First-principles data

r²SCAN+rVV10 run on bare α-quartz SiO2(0001) closed by siloxane bridges, etch step (*O)2SiF2 + HF(g) + NH3(g) → (*O)SiF3 + *OH + NH3(g) (HF breaking the Si-O back bond, with NH3 as the proton's relay; once the site has reacted with 2 HF), 1.44 nm² surface cell (remark: the saddle covers only a later part of the step) finished: Si-F distance at the transition state (a bond that the reaction forms) = 1.58 Å, N-H distance at the transition state (a bond that the reaction forms) = 1.01 Å, O-H distance at the transition state (a bond that the reaction forms) = 1.10 Å, scissile F–H bond length in the transition structure = 2.44 Å, scissile N–H bond length in the transition structure = 1.42 Å, scissile Si–O bond length in the transition structure = 2.35 Å